Calculated properties

formula & space group & system & method & remark & result \\
\hline
interstitial H in amorphous In-Si oxide (In:Si = 14:1) & - & mean over sites & DD-PBE0 & a learned potential made the glass; not checked against measurements; leaves out levels buried in the valence band, so may be too shallow; some of its traps are shallow in r2SCAN, and may ionise in a larger cell & filled KS level relative to the conduction band edge, charge state -1, as a hydroxyl next to two trapped electrons -1.21 eV \\
bare wurtzite ZnO(10-10) & - & surface Zn atom (bonded to 3 O, and to C of the adsorbate; 0.3 Å above the adsorbate-free surface's top heavy atom) beside the adsorbed product of the step AlMe2(OiPr) → AlMe(OiPr)* + Me*, coverage 0.75 per nm² & r2SCAN ΔSCF on r2SCAN+rVV10 geometries & its lab check passed, but had no case like this; its calibration, in a metal, may not carry over; the product may have lower forms & BE(Zn 2p3/2) relative to E_vac of the surface prior to adsorption (single-line experimental calibration) 1026.02 eV \\
gas-phase dissociative electron attachment e⁻ + Ge(NMe2)2 → Ge(NMe2)⁻ + NMe2 & - & - & CCSD(T)//ωB97X-D3(BJ) & not checked against measurements; a ground state's spin is unsure & Eth (thermochemical, 0 K) 2.65 eV \\
InGaZnO4 in the amorphous state & - & reaction In-O + NH3 → In-NH2 + H-O of one molecule with one In-O bond, a single bond of length 2.12 Å selected for low TS energy, target In bound to 6 O, departing O bound to 1 Zn plus 2 In at 116° and 138° from the bond & transition-state theory on r2SCAN+rVV10 & not checked against measurements; a learned potential made the glass; other bonds change too; may be several orders of magnitude too high; the search is unsure in glasses with a metal; no tunnelling or back reaction & log10 of the reaction rate per bond in s⁻¹ at 25 °C, in equilibrium with the gas at 1 bar -7.4 \\
ordered Hf0.5Zr0.5O2 & Pc & W–O complex (W_Hf–O_i), polar orthorhombic phase, Hf and Zr in alternate (001) planes, charge -1, spin 1/2, about C1 symmetry, nucleus: W with 7 O at 1.85 to 2.24 Å, part of the defect and with the most spin & PBEsol on HSE06 geometries & transition-metal guests' couplings missed their lab check; the orbital term is left out, and may be large; the isotropic part lacks core polarization & axial hyperfine parameter b for ¹⁸³W (with A∥ = a + 2b) -32.6 MHz \\
amorphous In-Ga-Zn-O (In:Ga:Zn = 1:4:1) & - & O atom (bonded to 3 Ga; 2.70 Å from the defect) at interstitial H (charge -1; as a hydroxyl; nearest metals Ga at 2.5 Å, Zn at 2.5 Å, Ga at 2.5 Å, Ga at 2.5 Å and Ga at 2.7 Å) & HSE06 on r2SCAN geometries & such values missed their lab check; a learned potential made the glass; metals trap two of the electrons, and in HSE06 such forms are almost never as stable as charge +1; includes a lasting rearrangement of the glass & ¹⁷O quadrupole coupling constant (C_Q) 5.66 MHz \\
regular O atom (as a self-trapping site) near the interface of amorphous Al2O3 on amorphous InGa3Zn2O8 & - & 5.8 Å into the amorphous InGa3Zn2O8 from interface 1, at a site bonded to 1 Ga + 2 In, Fermi level at the VBM of amorphous InGa3Zn2O8 & HISS & one site in one model; not checked against measurements & relative formation energy at q = 0, referenced to the neutral site as built 0.00 eV \\
Ta-substituted BaZrO3 perovskite (2 Ta replacing Zr, 1 Ba vacancy, 8-f.u. cell) & - & minimum-energy arrangement found, unstressed, SG R-3m, axes of the pseudocubic cell labeled a ≤ b ≤ c, single domain, T = 0 K, fixed strain & LDA & the same calculation in r2SCAN+rVV10 missed its lab check & lowest principal static dielectric constant 52.5; second-largest principal static dielectric constant 52.5; static dielectric constant εs (largest principal component) 68.7 \\
otherwise uncovered (110) surface of AlAs & - & reaction In(CH3)2* → InCH3* + CH3(g) (desorption of a radical) at a surface As atom, surface supercell of 1.36 nm² & r2SCAN+rVV10 & not checked against measurements & E_des 2.13 eV \\
aqueous oxidation of the Si-Si bond of Si(OH)3-SiH2PH2 (a cluster model of phosphorus-doped silicon) by H2O2 & - & 1 M etchant, 3 extra explicit solvent waters, competing path to the lowest found, oxidation in multiple steps & LC-ωPBE-D3(BJ)/SMD//B3LYP-D4 & this method missed its lab check & Gibbs free energy barrier at 25 °C (largest rise from the reactants or any preceding minimum) 127.2 kJ/mol \\
beta-Si3N4 & P63/m & Ge on Si's site next to P on Si's site, net spin 0 μB at charge -1 and 1 μB at charge -2, in a metastable form at charge -2 & DD-r2SCAN & it has rearranged away from the named sites; one charge is never the lowest (negative U); such barriers missed their lab check, and real ones can be far lower & classical thermal barrier for electron capture from the 1D configuration-coordinate model, starting charge state -1 0.04 eV; Marcus activation energy for electron capture by the defect in charge state -1 0.05 eV \\
pristine Ru(0001) slab & - & band of the antisymmetric C-H stretch of CH3 bonded to C (4 modes per cell) at the reacting site after the step ZnEt2 → ZnEt* + Et*, simulation cell of 1.0 nm² & GGA-PBEsol & not checked against measurements; the product may have lower forms & IR intensity per cell with the field normal to the surface 9.2 km/mol \\
Ru2Al3 intermetallic & I4/mmm & vacancy-assisted Os migration, substitutional on the Ru site, paired with a Ru vacancy, chemical potentials limited by the elemental phases or spontaneous vacancy formation, competing compounds neglected & RPBE on r2SCAN geometries & the same calculation in r2SCAN missed its lab check; an upper bound; diffusion in real samples may be far faster & activation energy of diffusion with equilibrium vacancies, Ru-rich 5.15 eV; activation energy of diffusion with equilibrium vacancies, Al-rich 3.47 eV \\
gaseous WBr4Cl & - & - & ωB97M-V//ωB97X-D3(BJ) & - & 2S+1 (ground state) 2 \\
amorphous Ga-Zn-O with Ga:Zn = 1:1 & - & O atom (bonded to 1 Ga and 3 Zn; to 1 Ga and 2 Zn without the defect; 2.70 Å from the defect) at interstitial H (charge -1; as H on metal; nearest metals Zn at 1.6 Å, Zn at 1.8 Å, Ga at 2.9 Å, Zn at 3.2 Å and Zn at 3.3 Å) & r²SCAN & such values missed their lab check; a learned potential made the glass; usually not the lowest form at this charge & ¹⁷O quadrupole coupling constant (C_Q) 2.88 MHz; EFG tensor asymmetry 0.72 \\
solid Ho(C12H19N2)3 (C12H19N2 has SMILES CC(C)N=C(C#CC1CC1)[N-]C(C)C) & - & P-1 molecular crystal, primitive cell of 2 formula units, disorder represented by an ordered model & PBE0-D4//rev-vdW-DF2 & the same calculation in rev-vdW-DF2 missed its lab check on differences between like compounds & ΔE_sub (static, no vibrations) 164.9 kJ/mol; ΔH_sub(298 K) estimated as ΔE_static − 2RT 159.9 kJ/mol; D4 dispersion correction to the static sublimation energy 204.9 kJ/mol \\
bixbyite In2O3 & - & Ge–Si complex (Ge_In–Si_In), charge +2, C1 symmetry, local vibrational mode: the 2nd highest of 5 found about its light atoms, mainly a stretch of O-Si & r²SCAN & - & fraction of the mode's kinetic energy on one O atom 1.69 Å from the defect Si atom 0.58; KE(defect Si)/KE(mode) 0.32; vibration angle of the defect's Si atom from a ⟨111⟩ direction 20 ° \\
tetragonal SrTiO3 & I4/mcm & Re on Ti's site, net spin 2 μB at charge +1 and 3 μB at charge 0 & HSE & depends on the cell's size; may include a distortion of the host itself & ε(1+/0) − Ev 2.47 eV; Ec − ε(1+/0) 0.88 eV \\
the reaction Zr(CH3O)* → Zr* + CH3O* on Si-terminated ZrSi2(021) (axes c < a < b) & - & - & RPBE//rev-vdW-DF2 & this method puts whole depositions too far uphill & energy change of the surface reaction, each species adsorbed on its own 0.79 eV \\
MgF2 & P42/mnm & rutile-type structure, in tension along [001], other stresses relaxed & r²SCAN & - & length of the most stretched Mg–F bond at 0% tensile strain 1.988 Å; length of the most stretched Mg–F bond at 1% tensile strain 1.996 Å; length of the most stretched Mg–F bond at 2.5% tensile strain 2.008 Å; length of the most stretched Mg–F bond at 5% tensile strain 2.030 Å; length of the most stretched Mg–F bond at 7.5% tensile strain 2.053 Å; length of the most stretched Mg–F bond at 10% tensile strain 2.077 Å \\
amorphous In-Zn-O with In:Zn = 2:1 & - & O atom (bonded to 4 In; 3.53 Å from the defect) at an O vacancy holding one H (charge -1; as H on metal; the missing O was bonded to 4 In; nearest metals In at 1.7 Å, In at 2.4 Å, In at 2.5 Å, In at 2.5 Å and Zn at 2.8 Å) & r²SCAN & not checked against measurements; a learned potential made the glass; it may ionize in a larger cell; metals trap two of the electrons, and in HSE06 such forms are almost never as stable as charge +1; includes a lasting rearrangement of the glass; without the cell's charged background, about 0.2 eV higher per unit of positive charge; with the core hole its sign may differ & O 1s binding energy shift in the initial-state approximation, relative to the O mean in the pristine film 0.32 eV; ΔEB(O 1s, initial state) with respect to the same site in the defect-free cell 0.01 eV \\
reaction H2* → 2 H* on Al/Cu-terminated η2-CuAl(001) (axes b < c < a) & - & - & harmonic transition-state theory on rev-vdW-DF2 & this method missed its lab check on barriers & log₁₀ of the forward rate constant kf (s⁻¹) at 200 °C 6.2; log₁₀ of the forward rate constant kf (s⁻¹) at 300 °C 6.9; log₁₀ of the forward rate constant kf (s⁻¹) at 400 °C 7.3; log10 of the reverse rate coefficient in s⁻¹ per surface site at 300 °C, for unit coverages of the reacting species 6.1; common logarithm of the reaction probability per molecule striking the surface from the gas at 300 °C -5.1 \\
monoclinic HfO2 & P21/c & C on O's site next to Ti on Hf's site, charge +1, spin 1/2, on the O site with 3 Hf at a mean 2.08 Å, about C1 symmetry, nucleus: Hf with 6 O at 2.03 to 2.24 Å and 1 C at 2.68 Å, 2.68 Å from the atom with the most spin & PBEsol on HSE06 geometries & this charge is never the stable one & N↑ − N↓ in the atom's Voronoi cell 0.016 electrons \\
c-BN & - & Mg–H complex (Mg_B–H_i), charge +1, spin 1/2, about Cs symmetry, nucleus: N with 3 B at 1.50 to 1.52 Å and 1 Mg at 1.83 Å, 2.99 Å from the atom with the most spin, mean of 2 alike & DD-PBE0 on HSE06 geometries & probably depends on the cell's size & a_iso(¹⁴N) 1.59 MHz; ¹⁴N dipolar HFCC A_dip (A∥ = A_iso + 2A_dip) 3.10 MHz; ¹⁴N NQCC -2.86 MHz; N↑ − N↓ in the atom's Voronoi cell 0.050 electrons \\